* Co5RhSe12 in C2/m: r2SCAN+rVV10 E_form -0.3 eV/atom
* Ba2LuCrO6 (barium lutetium chromium oxide) in Fm-3m, No. 225: r2SCAN+U average Bader charge of Ba 1.58 e, average Bader charge of Lu 2.16 e, average Bader charge of Cr 2.22 e, average Bader charge of O -1.25 e